Computed values

Compound & Symmetry & Method & Result & experiment \\
\hline
InAlAsSb & Pmm2 & LDA & theoretical gap between the highest occupied and lowest unoccupied levels 0.048 eV & - \\
rock salt EuS & Fm-3m & PBE & lattice parameter a 5.835 Å & a = 5.968 Å (fcc, 298 K) \\
Sn2Ge2Se2STe & Pm & rev-vdW-DF2 & mean separation ⟨d⟩ between selenium and its 3 closest neighbors 2.686 Å; mean separation ⟨d⟩ between sulfur and its 3 closest neighbors 2.607 Å & - \\
K2Be2AsP & P-6m2 & PBEsol & mean atomic volume 21.3 A^3/atom & - \\